Calculated properties

| crystal | symmetry | theory | remark | highest phonon wavenumber at q = 0 (without LO–TO splitting) [cm⁻¹] |
|---|---|---|---|---|
| FeSi-type RuSi | P213 | PBE | without LO-TO splitting | 434 |